Q: What does r2SCAN ΔSCF on r2SCAN+rVV10 geometries give for a C atom (in C2H5; bonded to 2 H and C, and to Zn of the surface) of the adsorbed product of the step ZnEt2 → ZnEt* + Et* on bare wurtzite ZnO(10-10) (coverage 0.75 per nm²) (remark: its lab check passed, but had no case like this; the product may have lower forms)?
A: The BE(C 1s) relative to E_vac of the surface prior to adsorption (single-line experimental calibration) is 288.19 eV.

Q: What does HSE06 ΔSCF on r2SCAN+rVV10 geometries give for a C atom (in C12H9Co2O6; bonded to O and Co, and to N of the surface; one of 2 alike) of reacted dicobalt hexacarbonyl tert-butylacetylene (split into C12H9Co2O6 (on N and Si) and H (on N)) on bare β-Si3N4 (0001) surface (adsorption density 0.67 nm⁻²) (remark: its lab check passed, but had no case like this; the surface is metastable, as it has a lower form; other products may be lower; less sure, as electrons probably drifted into a level that the hole pulls down)?
A: The BE(C 1s) relative to E_vac of the surface prior to adsorption (single-line experimental calibration) is 292.64 eV.

Q: What does PBEsol ΔSCF on r2SCAN+rVV10 geometries give for a surface C atom (bonded to 3 H, and to C of the adsorbate; 1.0 Å below the adsorbate-free surface's top heavy atom) beside reacted CH2 (turned into C2H5 (with CH3 from the slab, on Si)) on (101) surface of α-cristobalite SiO2 bearing 2.4 trimethylsiloxy and 2.4 OH groups per square nanometer (adsorption density 0.61 nm⁻²) (remark: its lab check passed, but had no case like this; one of several forms of this termination; other products may be lower)?
A: The BE(C 1s) relative to E_vac of the surface prior to adsorption (single-line experimental calibration) is 289.38 eV.

Task: estimate the r2SCAN ΔSCF on r2SCAN+rVV10 geometries result for a C atom (in C6H14N; bonded to H, N and 2 C; C-N 1.50 Å, C-C 1.53 Å) of the adsorbed product of the step SiH3(NiPr2) → SiH3* + NiPr2* on Mo(110)-(2×1) with 0.5 ML of O in threefold hollow sites (adsorption density 0.89 nm⁻²) (remark: its lab check passed, but had no case like this; the product may have lower forms).
Answer: C 1s binding energy (referenced to the Fermi level, calibrated to one measured line) 285.08 eV

Q: What does r2SCAN ΔSCF on r2SCAN+rVV10 geometries give for a C atom (bonded to 3 H and C) of intact adsorbed EtSH on hydroxylated (-111) surface of monoclinic HfO2 (2.3 terminal OH/nm², 2.3 bridging OH/nm², 2.3 H2O/nm²) (adsorption density 0.76 nm⁻²) (remark: its lab check passed, but had no case like this)?
A: The BE(C 1s) relative to E_vac of the surface prior to adsorption (single-line experimental calibration) is 290.12 eV.

Task: estimate the PBEsol ΔSCF on r2SCAN+rVV10 geometries result for a C atom (bonded to 3 H and Al; one of 2 alike) of intact adsorbed AlMe2Cl on unpassivated germanium (100) in the p(2×2) tilted-dimer structure (adsorption density 0.78 nm⁻²) (remark: its lab check passed, but had no case like this; at best metastable, as a reacted form is lower).
Answer: BE(C 1s) relative to E_vac of the surface prior to adsorption (single-line experimental calibration) 288.14 eV

Q: What does PBEsol ΔSCF on r2SCAN+rVV10 geometries give for a C atom (bonded to 2 H and 2 C; one of 2 alike) of intact adsorbed trimethyl(pyrrolidino)silane on bare Cu(111) surface (adsorption density 0.67 nm⁻²) (remark: its lab check passed, but had no case like this)?
A: The C 1s binding energy (referenced to the Fermi level, calibrated to one measured line) is 284.68 eV.

Q: What does HSE06 ΔSCF on r2SCAN+rVV10 geometries give for a C atom (in C4F6; bonded to 2 F and C, and to N of the surface; one of 2 alike) of reacted hexafluorobutadiene (turned into C4H4F6N2 (with H4N2 from the slab, on Si)) on Si(100)-(2×1), with one NH2 and one H on each dimer, and every NH2 on the same side of the row (coverage 0.85 per nm²) (remark: its lab check passed, but had no case like this; other products may be lower)?
A: The BE(C 1s) relative to E_vac of the surface prior to adsorption (single-line experimental calibration) is 294.75 eV.

Q: What does PBEsol ΔSCF on r2SCAN+rVV10 geometries give for a C atom (in CH3In; bonded to 3 H and In) of the adsorbed product of the step O-H* + O-InMe2* → (O)2InMe* + CH4 (earlier: InMe3 binds at O-H and loses Me as CH4) on hydroxylated rutile SnO2(110), 4.7 OH_t and 4.7 OH_b per nm² (adsorption density 0.78 nm⁻²) (remark: its lab check passed, but had no case like this; the product may have lower forms)?
A: The BE(C 1s) relative to E_vac of the surface prior to adsorption (single-line experimental calibration) is 289.38 eV.

Q: What does HSE06 ΔSCF on r2SCAN+rVV10 geometries give for a C atom (bonded to H and 2 C, and to Ti of the surface; one of 2 alike) of intact adsorbed MgCp2 on bare anatase TiO2(101) (coverage 0.86 per nm²) (remark: its lab check passed, but had no case like this; partly dissociated, with a bond stretched by over 18%)?
A: The BE(C 1s) relative to E_vac of the surface prior to adsorption (single-line experimental calibration) is 288.69 eV.

Task: estimate the PBEsol ΔSCF on r2SCAN+rVV10 geometries result for a C atom (in C4H10Al; bonded to 3 H and C; C-C 1.54 Å) of the adsorbed product of the step O-H* + AlEt3 → O-AlEt2* + C2H6 on amorphous Ta2O5 surface at a coverage of 4.7 OH per nm² (adsorption density 0.79 nm⁻²) (remark: its lab check passed, but had no case like this; one small patch, and a learned potential made the glass; the surface is metastable, as it has a lower form; the product may have lower forms).
Answer: BE(C 1s) relative to E_vac of the surface prior to adsorption (single-line experimental calibration) 288.71 eV

Task: estimate the r2SCAN ΔSCF on r2SCAN+rVV10 geometries result for a C atom (bonded to 3 H and N; one of 6 alike) of intact adsorbed SiH(NMe2)3 on hydroxylated m-ZrO2(-111) slab with 4.5 bridge-bonded OH per nm² of surface (adsorption density 0.75 nm⁻²) (remark: its lab check passed, but had no case like this; a bond of the surface opens).
Answer: BE(C 1s) relative to E_vac of the surface prior to adsorption (single-line experimental calibration) 290.54 eV

Task: estimate the r2SCAN ΔSCF on r2SCAN+rVV10 geometries result for a C atom (in C4H11NSi; bonded to 3 H and C; 1.7 Å above the adsorbate-free surface's top heavy atom) of reacted SiH3(NEt2) (split into C4H11NSi (on O and Ru) and 2 × H (on Ru)) on Ru(0001)-p(2×2)-O (θ = 1/4, hcp sites) (adsorption density 0.99 nm⁻²) (remark: its lab check passed, but had no case like this; other products may be lower).
Answer: C 1s binding energy (referenced to the Fermi level, calibrated to one measured line) 284.50 eV

Task: estimate the HSE06 ΔSCF on r2SCAN+rVV10 geometries result for a C atom (in C6H7N; bonded to 2 C and N) of reacted aniline (bonded to the surface, from which H2S came loose) on zinc-blende ZnS(110), with one H2S for each top Zn, a third of them split into SH and H (coverage 0.82 per nm²) (remark: its lab check passed, but had no case like this; the surface is metastable, as it has a lower form; other products may be lower).
Answer: BE(C 1s) relative to E_vac of the surface prior to adsorption (single-line experimental calibration) 290.68 eV

Q: What does HSE06 ΔSCF on r2SCAN+rVV10 geometries give for a C atom (bonded to 3 H and Al, and to Al of the surface) of intact adsorbed AlMe3 on clean a-Al2O3 slab (adsorption density 0.90 nm⁻²) (remark: its lab check passed, but had no case like this; one small patch, and a learned potential made the glass; at best metastable, as a reacted form is lower)?
A: The BE(C 1s) relative to E_vac of the surface prior to adsorption (single-line experimental calibration) is 289.97 eV.

Task: estimate the r2SCAN ΔSCF on r2SCAN+rVV10 geometries result for a C atom (bonded to 3 F and C; one of 2 alike) of intact adsorbed hexafluoroacetylacetone (enol) on pristine InP (110) facet (adsorption density 0.68 nm⁻²) (remark: its lab check passed, but had no case like this; less sure, as electrons probably drifted into a level that the hole pulls down).
Answer: BE(C 1s) relative to E_vac of the surface prior to adsorption (single-line experimental calibration) 296.66 eV

Q: What does RPBE ΔSCF on r2SCAN+rVV10 geometries give for a C atom (bonded to H, 2 C and Co; one of 4 alike) of intact adsorbed CoCp2 on pristine RuAl (110) facet (adsorption density 1.00 nm⁻²) (remark: its lab check passed, but had no case like this; partly dissociated, with a bond stretched by over 18%; may be in another magnetic state; at best metastable, as a reacted form is lower)?
A: The C 1s binding energy (referenced to the Fermi level, calibrated to one measured line) is 283.93 eV.

Q: What does RPBE ΔSCF on r2SCAN+rVV10 geometries give for a C atom (bonded to H, 2 C and Ru; one of 4 alike) of intact adsorbed Ru(EtCp)2 on bare NiSi(010), in the setting Pnma, whose b is the shortest axis (coverage 0.44 per nm²) (remark: its lab check passed, but had no case like this; the thin slab distorts; the surface is metastable, as it has a lower form; partly dissociated, with a bond stretched by over 18%)?
A: The C 1s binding energy (referenced to the Fermi level, calibrated to one measured line) is 284.70 eV.

Task: estimate the r2SCAN ΔSCF on r2SCAN+rVV10 geometries result for a C atom (bonded to 3 H and C; C-C 1.52 Å) of intact adsorbed iPrOH on In2O3(111) (bixbyite, clean surface) (adsorption density 0.56 nm⁻²).
Answer: BE(C 1s) relative to E_vac of the surface prior to adsorption (single-line experimental calibration) 290.17 eV

Task: estimate the r2SCAN ΔSCF on r2SCAN+rVV10 geometries result for a C atom (in CH3Al; bonded to 3 H and Al) of reacted AlHMe2 (split into CH3Al (on Co), H (on Co) and CH3 (on Co)) on bare Co(0001) (coverage 1.19 per nm²) (remark: its lab check passed, but had no case like this; other products may be lower; the hole is probably overscreened in this small cell).
Answer: C 1s binding energy (referenced to the Fermi level, calibrated to one measured line) 283.67 eV

Task: estimate the PBEsol ΔSCF on r2SCAN+rVV10 geometries result for a C atom (in C2H5; bonded to 3 H and C) of reacted GaEt3 (split into C4H10Ga (on O) and C2H5 (on Ga)) on bare β-Ga2O3 (010) surface (adsorption density 0.73 nm⁻²) (remark: its lab check passed, but had no case like this; the surface is metastable, as it has a lower form; other products may be lower).
Answer: BE(C 1s) relative to E_vac of the surface prior to adsorption (single-line experimental calibration) 290.48 eV

Task: estimate the LAK ΔSCF on r2SCAN geometries result for an added C atom (bonded to 1 N at 1.39 Å and 4 Ti at 2.15 to 2.25 Å; in the electrode's outer plane) at C on O's site (in the electrode's outer plane) in a stack of sandwich of non-crystalline Ta2O5 between TiN(001) slabs (oxygen content raised by 5.2 atoms per nm²) (remark: atoms' shifts narrowly missed their lab check; one small model of the interface; includes a wider rearrangement of the stack; atoms move off their sites; the oxide's binding energies are probably too high).
Answer: C 1s BE (vs. E_F, calibrated to one measured line) 283.50 eV

Task: estimate the PBEsol ΔSCF on r2SCAN+rVV10 geometries result for a C atom (in C8H13Pt; bonded to 3 H and Pt, and to 2 Ta of the surface) of reacted Pt(MeCp)Me3 (split into C8H13Pt (on Ta) and CH3 (on Ta)) on bare Ta(110) surface (adsorption density 0.81 nm⁻²) (remark: its lab check passed, but had no case like this; other products may be lower).
Answer: C 1s binding energy (referenced to the Fermi level, calibrated to one measured line) 284.14 eV

Q: What does RPBE ΔSCF on r2SCAN+rVV10 geometries give for a C atom (in C2H5Ga; bonded to 2 H, C and Ga) of reacted GaEt3 (split into C2H5Ga (on Pd) and 2 × C2H5 (on Pd)) on bare Pd(111) surface (adsorption density 0.95 nm⁻²) (remark: its lab check passed, but had no case like this; other products may be lower)?
A: The C 1s binding energy (referenced to the Fermi level, calibrated to one measured line) is 283.83 eV.